Computed values

amorphous HfO2 with 6.7 F per nm², reaction Hf* + 4 F* + 4 HBr(g) → Hf vacancy + HfBr4(g) + 4 HF(g) at a top Hf atom (originally bonded to 5 F and 1 O), 1.19 nm² cell by HSE06-D3(BJ)//r2SCAN+rVV10 (remark: r2SCAN+rVV10 missed its lab check on which materials etch; one patch of a glass that a learned potential made; the surface is metastable, as it has a lower form) -> overall reaction energy, normalized per atom removed 4.39 eV
(01-12) face of α-AlF3 after addition of one AlF3 formula unit, reaction Al* + 3 F* + SiI4(g) → AlF2I(g) + SiFI3(g) at the added Al atom (originally bonded to 5 F), simulation cell with a 1.92 nm² cross-section parallel to the surface by RPBE//r2SCAN+rVV10 (remark: r2SCAN+rVV10 missed its lab check on which materials etch) -> overall reaction energy, normalized per atom removed 1.61 eV
fluorinated wurtzite ZnO (10-10) surface with an F coverage of 11.9 nm⁻², reaction Zn* + 2 F* + 2 pyridine(g) → Zn vacancy + ZnF2(py)2(g) (py = pyridine) at a top Zn atom (originally bonded to 4 F and 1 O), simulation cell with a 1.34 nm² cross-section parallel to the surface by r2SCAN+rVV10 (remark: not checked against measurements; the surface is metastable, as it has a lower form) -> overall reaction energy, normalized per atom removed 0.57 eV
crystalline SrF2 (space group Fm-3m), etch reaction SrF2(s) + Hacac(g) → SrF(acac)(g) + HF(g) by rev-vdW-DF2//r2SCAN+rVV10 (remark: only r2SCAN+rVV10 has a lab check's verdict) -> overall reaction energy, normalized per atom removed 3.78 eV
clean amorphous Al2O3 surface, reaction Al* + 3 HCl(g) + TMEDA(g) → Al vacancy holding 3 H + AlCl3(TMEDA)(g) (TMEDA = tetramethylethylenediamine) at a top Al atom (originally bonded to 3 O), simulation cell with a 1.11 nm² cross-section parallel to the surface by rev-vdW-DF2//r2SCAN+rVV10 (remark: not checked against measurements; one patch of a glass that a learned potential made) -> overall reaction energy, normalized per atom removed -3.60 eV
HfF4(100), reaction Hf* + 4 F* + PEt3(g) → Hf vacancy + HfF4(PEt3)(g) at a top Hf atom (originally bonded to 6 F), 1.52 nm² cell by rev-vdW-DF2//r2SCAN+rVV10 (remark: not checked against measurements) -> overall reaction energy, normalized per atom removed 1.78 eV
crystalline ZnF2 (space group P42/mnm), etch reaction ZnF2(s) + 2 HCl(g) → ZnCl2(g) + 2 HF(g) by HSE06-D3(BJ)//r2SCAN+rVV10 (remark: only r2SCAN+rVV10 has a lab check's verdict) -> overall reaction energy, normalized per atom removed 1.13 eV
crystalline In2O3 (space group Ia-3), etch reaction 1/2 In2O3(s) + 3 Hacac(g) → In(acac)3(g) + 1.5 H2O(g) by rev-vdW-DF2//r2SCAN+rVV10 (remark: only r2SCAN+rVV10 has a lab check's verdict) -> overall reaction energy, normalized per atom removed 0.16 eV
crystalline MgCl2 (space group R-3m), etch reaction MgCl2(s) + pyridine(g) → MgCl2(py)(g) (py = pyridine) by HSE06-D3(BJ)//r2SCAN+rVV10 (remark: only r2SCAN+rVV10 has a lab check's verdict) -> overall reaction energy, normalized per atom removed 1.27 eV
fluorinated monoclinic ZrO2(-111), with 18.0 F per nm², reaction Zr* + 4 F* + 4 H2(g) → Zr vacancy + ZrH4(g) + 4 HF(g) at a top Zr atom (originally bonded to already come out onto the surface, 6.4 Å from its site, and has 6 F), in a rebuilt form of the surface, 1.33 nm² cell by rev-vdW-DF2//r2SCAN+rVV10 (remark: r2SCAN+rVV10 missed its lab check on which materials etch; the surface has many rebuilt forms, and lower ones may exist; the surface is metastable, as it has a lower form) -> overall reaction energy, normalized per atom removed 11.57 eV
crystalline LaF3 (space group P-3c1), etch reaction LaF3(s) + THF(g) → LaF3(THF)(g) by ωB97M-V//r2SCAN+rVV10 (remark: only r2SCAN+rVV10 has a lab check's verdict) -> overall reaction energy, normalized per atom removed 3.66 eV
fluorinated rutile SnO2(110) (9.3 F/nm²), reaction Sn* + 4 F* + 3 Sn(acac)2(g) → Sn vacancy + SnF(acac)3(g) + 3 SnF(acac)(g) at a top Sn atom (originally bonded to 5 O and 1 F), simulation cell with a 1.29 nm² cross-section parallel to the surface by rev-vdW-DF2//r2SCAN+rVV10 (remark: r2SCAN+rVV10 missed its lab check on which materials etch; sensitive to the slab's thickness) -> overall reaction energy, normalized per atom removed 3.87 eV
fluorinated anatase TiO2(101) at an F density of 10.3 per nm², reaction Ti* + 4 F* + Al(CH3)3(g) → Ti vacancy + TiF3(CH3)(g) + AlF(CH3)2(g) at a top Ti atom (originally bonded to 4 O and 2 F), simulation cell with a 1.16 nm² cross-section parallel to the surface by RPBE//r2SCAN+rVV10 (remark: r2SCAN+rVV10 missed its lab check on which materials etch) -> overall reaction energy, normalized per atom removed 1.17 eV
ScF3(100) at its fivefold site, reaction Sc* + 3 F* + 2 HBr(g) → Sc vacancy + ScFBr2(g) + 2 HF(g) at a top Sc atom (originally bonded to 5 F), 1.62 nm² cell by rev-vdW-DF2//r2SCAN+rVV10 (remark: r2SCAN+rVV10 missed its lab check on which materials etch; the vacancy's form may be peculiar to r2SCAN+rVV10) -> overall reaction energy, normalized per atom removed 5.34 eV
(100) surface of HfF4, reaction Hf* + 4 F* + 3 CH3OH(g) → Hf vacancy + HfF(OCH3)3(g) + 3 HF(g) at a top Hf atom (originally bonded to 6 F), simulation cell with a 1.52 nm² cross-section parallel to the surface by rev-vdW-DF2//r2SCAN+rVV10 (remark: r2SCAN+rVV10 missed its lab check on which materials etch) -> overall reaction energy, normalized per atom removed 3.93 eV
InF3(01-12), reaction In* + 3 F* + 3 H(Me2amd)(g) → In vacancy + In(Me2amd)3(g) + 3 HF(g) (Me2amd = N,N'-dimethylacetamidinate) at a top In atom (originally bonded to 6 F), 1.17 nm² cell by rev-vdW-DF2//r2SCAN+rVV10 (remark: r2SCAN+rVV10 missed its lab check on which materials etch) -> overall reaction energy, normalized per atom removed 3.82 eV
crystalline MnCl2 (space group R-3m), etch reaction MnCl2(s) + 2 PMe3(g) → MnCl2(PMe3)2(g) by RPBE//r2SCAN+rVV10 (remark: only r2SCAN+rVV10 has a lab check's verdict) -> overall reaction energy, normalized per atom removed -0.58 eV
crystalline GaF3 (space group R-3c), etch reaction GaF3(s) + HNMe2(g) → GaF2(NMe2)(g) + HF(g) by RPBE//r2SCAN+rVV10 (remark: only r2SCAN+rVV10 has a lab check's verdict) -> overall reaction energy, normalized per atom removed 1.46 eV
NiCl2(10-14) carrying one additional NiCl2 formula unit, reaction Ni* + 2 Cl* + PMe3(g) → NiCl2(PMe3)(g) at the added Ni atom (originally bonded to 4 Cl), simulation cell with a 1.44 nm² cross-section parallel to the surface by ωB97M-V//r2SCAN+rVV10 (remark: not checked against measurements; a structure isn't fully relaxed; another spin state is close in energy) -> overall reaction energy, normalized per atom removed 0.16 eV
fluorinated β-Ga2O3(010) with 11.6 F/nm², reaction Ga* + 3 F* + 3 CH3COOH(g) → Ga vacancy + Ga(CH3COO)3(g) + 3 HF(g) at a top Ga atom (originally bonded to 3 F and 2 O), simulation cell with a 1.37 nm² cross-section parallel to the surface by rev-vdW-DF2//r2SCAN+rVV10 (remark: r2SCAN+rVV10 missed its lab check on which materials etch; the surface is metastable, as it has a lower form) -> overall reaction energy, normalized per atom removed 3.31 eV
β-ZrF4 (100) surface, reaction Zr* + 4 F* + 3 iPrOH(g) → Zr vacancy + ZrF(OiPr)3(g) + 3 HF(g) at a top Zr atom (originally bonded to 6 F), simulation cell with a 1.54 nm² cross-section parallel to the surface by r2SCAN+rVV10 (remark: this method missed its lab check on which materials etch) -> overall reaction energy, normalized per atom removed 4.71 eV
(100) surface of LiF, reaction Li* + F* + CO(g) → Li vacancy + LiF(CO)(g) at a top Li atom (originally bonded to 5 F), simulation cell with a 1.18 nm² cross-section parallel to the surface by ωB97M-V//r2SCAN+rVV10 (remark: not checked against measurements) -> overall reaction energy, normalized per atom removed 3.80 eV
bulk NiF2 (space group P42/mnm), etch reaction NiF2(s) + Hhfac(g) → NiF(hfac)(g) + HF(g) by ωB97M-V//r2SCAN+rVV10 (remark: only r2SCAN+rVV10 has a lab check's verdict) -> overall reaction energy, normalized per atom removed 2.72 eV
bulk Ir (space group Fm-3m), etch reaction Ir(s) + 3 Hhfac(g) → Ir(hfac)3(g) + 1.5 H2(g) by rev-vdW-DF2//r2SCAN+rVV10 (remark: only r2SCAN+rVV10 has a lab check's verdict) -> overall reaction energy, normalized per atom removed 1.00 eV
(10-10) surface of LaCl3, reaction La* + 3 Cl* + Hhfac(g) → La vacancy + LaCl2(hfac)(g) + HCl(g) at a top La atom (originally bonded to 8 Cl), simulation cell with a 1.96 nm² cross-section parallel to the surface by HSE06-D3(BJ)//r2SCAN+rVV10 (remark: r2SCAN+rVV10 missed its lab check on which materials etch) -> overall reaction energy, normalized per atom removed 4.53 eV
adatom-bearing Co(0001), reaction Co* + H(Me2amd)(g) → Co(Me2amd)(g) + 0.5 H2(g) (Me2amd = N,N'-dimethylacetamidinate) at the added Co atom (originally bonded to 3 Co), simulation cell with a 1.31 nm² cross-section parallel to the surface by r2SCAN+rVV10 (remark: not checked against measurements) -> overall reaction energy, normalized per atom removed 2.90 eV